Computed values

[ωB97M-V//ωB97X-D3(BJ)] gas-phase dissociative ionization e⁻ + GeCl3(OEt) → GeCl2(OEt)⁺ + Cl + 2 e⁻ (remark: not checked against measurements): thermodynamic threshold energy at 0 K = 11.79 eV
[scalar-relativistic r2SCAN] pair of neutral Mn and Re atoms in vacuum, lowest-energy electronic state found: energy of the highest occupied orbital at an internuclear distance of 1.3 Å = -3.57 eV, energy of the highest occupied orbital at an internuclear distance of 1.4 Å = -3.55 eV, energy of the highest occupied orbital at an internuclear distance of 1.5 Å = -3.57 eV, energy of the highest occupied orbital at an internuclear distance of 1.6 Å = -3.66 eV, energy of the highest occupied orbital at an internuclear distance of 1.8 Å = -4.02 eV, energy of the highest occupied orbital at an internuclear distance of 2 Å = -4.04 eV
[HSE06 (partly with r2SCAN force constants) + T-matrix] AlSb [F-43m], P dopant on a Sb site (P_Sb), neutral charge state (remark: not checked against measurements): frequency of resonant phonon scattering = 3.2 THz
[PBE0-D3(BJ)//ωB97X-D3(BJ)] gas-phase ion-pair formation e⁻ + BEtCl → BEt⁺ (rearranged) + Cl⁻ + e⁻ (remark: not checked against measurements): thermodynamic threshold energy at 0 K = 9.05 eV
[rev-vdW-DF2] the reaction H2O* + O* → 2 OH* on Ru(10-15) (remark: this method missed its lab check; the barrier may be too low, as DFT didn't follow the whole path): activation barrier with respect to the separately adsorbed reactants = 0.48 eV
[r2SCAN] Al at the coincidence interface between Cu(111) and bcc Ta(110), substituting on the most open Cu site, one solute atom per 0.78 nm², matched at 14:10 surface cells, rotated by 10.2°, Ta strained by 3.1% and -2.7% (remark: not checked against measurements; an idealized interface, with no sites tried inside the Ta): energy change on moving the solute from a substitutional site in bulk Cu to the segregation site = -0.10 eV
[transition-state theory on HSE06-D3(BJ)//r2SCAN+rVV10] hydroxylated m-ZrO2(-111) with 4.5 × 10¹⁴ bridging OH/cm², reaction [C4H9S]* + HfCl4 → Cl* + [C4H9S]HfCl3 at a full inhibitor layer of butanethiol (bound by BuSH + OH* → C4H9S* + H2O; 3.0 per nm²), less one molecule per cell,, surface cell area 1.33 nm², p = 10 Pa (remark: not checked against measurements; from a constrained structure, not a true saddle; the products lie above the transition state; the top may be a constrained point on the way into the layer; with estimated vibrations): decadic logarithm of the rate coefficient in s⁻¹ for reaction out of the adsorbed state at 250 °C = -3.6
[rev-vdW-DF2] CH3(ads) on F-precovered Mo(110) with an F areal density of 7.1 × 10^14 cm⁻², lateral cell area: 1.12 nm² (remark: the layer rearranges into a higher form than its reference, and a lower one may exist): q_Bader(ads) = -0.42 e, adsorption-induced work function change = -0.40 eV, wavenumber of the stiffest harmonic adsorbate mode = 2908 cm-1
[HSE06 on r2SCAN geometries] amorphous InGaZnO4 cooled from the melt at 3 K/ps, O atom (bonded to 2 Ga and 1 Zn; 3.78 Å from the defect) at an O vacancy (charge +2; the missing O was bonded to 1 In, 1 Ga and 2 Zn; nearest metals Ga at 1.9 Å, In at 2.1 Å, Zn at 2.5 Å, Zn at 2.5 Å and In at 3.7 Å) (remark: such values missed their lab check; a learned potential made the glass): nuclear quadrupole coupling constant C_Q of ¹⁷O = 5.68 MHz
[scalar-relativistic MP2] an isolated pair of neutral N and Br atoms, lowest electronic state found, relative to the separate atoms (remark: not checked against measurements; less sure, as one determinant describes the pair poorly): interatomic potential at 0.3 Å = 2067.4 eV, interatomic potential at 0.35 Å = 1414.0 eV
[HSE06 on r2SCAN geometries] amorphous 1:2:1 indium-gallium-zinc oxide, H atom (neighbours Zn at 1.64 Å (which has 3 O), Zn at 1.69 Å (3 O); nearest O at 2.91 and 2.92 Å) at an O vacancy holding two H (charge 0; as two H on metals; the missing O was bonded to 1 Ga and 3 Zn; nearest metals Zn at 1.7 Å, Zn at 1.9 Å, Zn at 1.9 Å, Ga at 2.4 Å and In at 3.5 Å) (remark: such values missed their lab check, which had only other elements; a learned potential made the glass; includes a lasting rearrangement of the glass): NQCC C_Q for ²H = 0.062 MHz, quadrupolar asymmetry parameter η_Q = 0.47
[ωB97X-D3(BJ)] gaseous Mo(NtBu)H, name: (tert-butylimido)hydridomolybdenum: stockholder (Hirshfeld) charge on Mo = 0.42 e, total Hirshfeld charge of the NC(CH₃)₃ imido fragment = -0.20 e, Hirshfeld charge on the terminal H atom bonded to the central Mo = -0.22 e, Hirshfeld spin population on the Mo atom = 3.04, Hirshfeld ρ_spin(NtBu) = -0.07, Hirshfeld spin density on the terminal H of the central Mo atom = 0.03
[r2SCAN-D4//ωB97X-D3(BJ)] the gas-phase dissociative ionization e⁻ + V(OiPr)3 → V(OiPr)2 + OiPr⁺ (rearranged) + 2 e⁻ (remark: not checked against measurements): thermodynamic threshold energy at 0 K = 9.24 eV
[PBEsol] fluorite-type NiSi2 (remark: not checked against measurements): electron-phonon coupling constant λ = 0.269, transport electron-phonon coupling constant λ_tr = 0.312, Allen-Dynes logarithmic average phonon frequency = 19.1 meV
[ωB97M-V/SMD//B3LYP-D4] splitting of the SiF2-Si bond by OH⁻ at a (100)-type edge atom of a water-solvated ten-atom silicon cage with dangling bonds saturated by hydrogen, explicit solvation by 3 further H2O, 1 mol dm⁻³ etchant, by an associative mechanism (remark: this method missed its lab check; rough, as its top isn't a saddle): gas-phase ΔE_el part of the activation Gibbs energy at 25 °C = -64.7 kJ mol⁻¹, continuum solvation correction ΔΔG_solv to the free-energy barrier at 25 °C = 38.4 kJ mol⁻¹, contribution of the zero-point energy change to the free energy of activation at 25 °C = 7.5 kJ mol⁻¹, ΔH‡_thermal (25 °C, excl. ZPE) = -0.5 kJ mol⁻¹, −TΔ‡S (25 °C) = 57.9 kJ mol⁻¹
[r2SCAN] cubic In2O3, Mo dopant on an In site (Mo_In), In sublattice position coordinated by 6 O atoms, mean separation 2.19 Å, total spin magnetization 0 μB (charge state +3), 1 μB (charge state +2) (remark: the host also self-traps holes; such barriers missed their lab check, and real ones can be far lower): classical hole capture barrier at charge +2 from the configuration coordinate diagram = 0.04 eV
[r2SCAN] diamond cubic Si, C in an interstitial position complexed with a substitutional C impurity (C_i–C_Si), charge 0, D2d symmetry, atom: one of the defect's two C, with 1 C and 2 Si as neighbours (remark: the ground state's spin is unsure): on-site force constant along the stiffest axis (all other atoms fixed) = 33.4 eV/Å², on-site force constant along the intermediate principal axis (all other atoms fixed) = 20.3 eV/Å², smallest eigenvalue of the on-site force-constant matrix with all other atoms held fixed = 5.41 eV/Å²
[detailed balance with unit sticking on RPBE//rev-vdW-DF2] C(CCH2)CHCHCHCH ring adsorbed on Al/Ir-terminated IrAl(110) (remark: the same calculation in rev-vdW-DF2 missed its lab check on binding energies): log10 of the thermal desorption rate constant k_des in s⁻¹ at 200 °C = 6.8, log10 of the thermal desorption rate constant k_des in s⁻¹ at 300 °C = 9.1, log10 of the thermal desorption rate constant k_des in s⁻¹ at 400 °C = 10.7
[r2SCAN] AlN in the B4 (wurtzite) structure, ε_biax = -3%, (0001) film, single ferroelectric domain (remark: not checked against measurements): effective d33 of a film clamped by its substrate, along the film normal = 2.08 pm/V
[r2SCAN+rVV10] pseudomorphic Pd/Nb(100), 2 ML: WF = 4.60 eV, shortest adlayer–Nb(substrate) interatomic distance, first adlayer = 2.66 Å, average Bader charge of the first-layer atoms = -0.67 e, surface-layer spin moment per atom, magnitude, from Hirshfeld analysis = 0.00 μ_B, d-band center (ε_d) of the topmost layer relative to E_F = -1.74 eV
[transition-state theory on HSE06-D3(BJ)//r2SCAN+rVV10] methyl-terminated amorphous SiO2 with residual OH (2.8 Si-CH3 and 1.4 OH per nm²), a model of SiOCH, reaction O-H* + AlEt3 → O-AlEt2* + C2H6 (AlEt3 = triethylaluminium), surface cell area 1.45 nm², p = 10 Pa (remark: r2SCAN+rVV10 missed its lab check on sticking probabilities; one patch of a glass that a learned potential made; the slab may have a lower form): Arrhenius activation energy of the reaction from the adsorbed state at 250 °C = 0.25 eV, decadic logarithm of the rate coefficient in s⁻¹ for reaction out of the adsorbed state at 250 °C = 10.8, log10 of the back-reaction rate constant in s⁻¹ at 250 °C = -4.1, log10 of the reaction probability per surface collision at 250 °C = 0.0
[PBEsol] Pbcn-phase HfO2 supercell with substitutional doping of 3.12 Y per 100 cations and 1.56 F per 100 anions, zero stress, one Hf31YO63F special quasirandom structure (SQS) (remark: not checked against measurements): relative energy with respect to the ferroelectric Pca2_1 phase = 68.5 meV per formula unit
[transition-state theory on rev-vdW-DF2//r2SCAN+rVV10] Si-H/NH-terminated β-Si3N4(0001) (6.0 and 6.0 nm⁻², respectively), reaction Si-H* + SiMe3(NMe2) → Si-NMe2* + SiHMe3 (SiMe3(NMe2) = (dimethylamino)trimethylsilane), surface cell area 1.50 nm², p = 10 Pa (remark: this method missed its lab check on sticking probabilities; with estimated vibrations): common logarithm of the net per-site reaction rate in s⁻¹ at 150 °C, competition from other reactions ignored = -23.9, common logarithm of the net per-site reaction rate in s⁻¹ at 250 °C, competition from other reactions ignored = -20.0, common logarithm of the net per-site reaction rate in s⁻¹ at 350 °C, competition from other reactions ignored = -17.3, common logarithm of the net per-site reaction rate in s⁻¹ at 450 °C, competition from other reactions ignored = -15.3
[rev-vdW-DF2] CH3OH on Si-terminated RhSi(011) in the MnP structure, indexed with b < a < c: ΔE_ZPE upon adsorption = 0.05 eV, q_Bader(ads) = -0.07 e, adsorption-induced work function shift Δφ for a surface area of 1.58 nm² per adsorbate = -0.58 eV, wavenumber of the stiffest harmonic adsorbate mode = 3324 cm-1
[r2SCAN] W→Ru substitution (W in place of Ru) at the Σ3 (112)[1-10] symmetric tilt GB in CsCl-structure RuAl, substituted for the most compressed Ru atom, one solute atom per 0.87 nm² of grain boundary (remark: not checked against measurements; the host has moments that may be an artifact): E_seg vs. substitutional solute in bulk RuAl (E_seg < 0: segregation favored) = -0.05 eV
[transition-state theory on r2SCAN+rVV10 (no better than guessing on published processes)] clean cobalt (0001) versus OH-terminated amorphous SiO2 (4.1 OH/nm²), initial uptake of tricarbonyl(trimethylenemethane)ruthenium after the inhibitor aniline (100 Pa; a full layer wherever it stays), precursor partial pressure 10 Pa (remark: this method missed its lab check on sticking probabilities; first steps on ideal surfaces, not a film's selectivity; one patch of a glass that a learned potential made; the limits are for a further step that takes 1 s or no time; the reference surface relaxed to a lower form; the slab has a lower form; this approach missed its lab check on selectivity; uptake on Co(0001) is rough): minimum log10 ratio of the uptake rate on Co(0001) to that on SiO2 at 250 °C = 0.2, minimum log10 ratio of the uptake rate on Co(0001) to that on SiO2 at 350 °C = 0.2, log10(uptake rate on Co(0001) / uptake rate on SiO2) at 250 °C, upper limit = 1.7, log10(uptake rate on Co(0001) / uptake rate on SiO2) at 350 °C, upper limit = 3.5
[ωB97X-D3(BJ)] gaseous S(OH)⁻, singlet, anion of: hydroxosulfur: stockholder (Hirshfeld) charge on S = -0.74 e, charge on the hydroxy group from Hirshfeld population analysis = -0.26 e
[r2SCAN] the Σ29 (520)[001] symmetric tilt grain boundary in fcc Cu: r_max of interstitial sites (site centre to nearest nucleus) = 1.99 Å
[PBEsol] Co [P63/mmc], cleavage through a sheet of interstitial H in the (0001) plane, hydrogen sheet concentration 19.12/nm², equivalent to 1 in each primitive planar cell, neutral supercell, split at an interlayer distance of 1.98 Å: maximum atomic moment m_max in the large-separation limit of rigid cleavage = 1.76 μ_B
[PBEsol] Al8Mo3 [C2/m], Al-Mo divacancy, lattice parameter β = 101 deg (remark: the same calculation in r2SCAN missed its lab check on diffusion in compounds; a lower path may exist; the path runs obliquely to this direction): E_m (∥ a) = 3.77 eV, activation energy for diffusion along a (formation + migration), stoichiometric crystal at 300 °C = 6.74 eV, migration barrier along the a axis relative to the lowest metastable state on the path = 3.35 eV
[RPBE] B20 CoSi [P213], Ag on Co's site (remark: not checked against measurements): lowest principal elastic dipole moment (positive sign: defect expands the lattice) = 10.8 eV, median of the three elastic dipole tensor eigenvalues (positive when the crystal tends to expand) = 10.8 eV, largest principal value of the elastic dipole tensor (positive for lattice expansion) = 14.4 eV
[r2SCAN (VASP)] GaAs [F-43m], Mg on Ga's site at the extrinsic stacking fault on (111), charge -1, relative to its site in the bulk on the polar fault's lower-energy side (remark: not checked against measurements; uncertain by about 0.005 eV from the potential step across the fault): relative defect energy ΔE at a cubic (k) site 1.2 Å from the fault mid-plane towards the anion-polar face = -0.014 eV, E_site at d = 2.0 Å from the fault center (cation-face side, hexagonal layer) = -0.020 eV, relative energy of the site in a hexagonally stacked layer 4.5 Å from the fault centre towards the anion-terminated face = -0.024 eV, E_seg (cubic stacking, 5.3 Å from the fault midplane toward the cation face) = -0.013 eV, E_seg (cubic stacking, 8.6 Å from the fault midplane toward the cation face) = 0.004 eV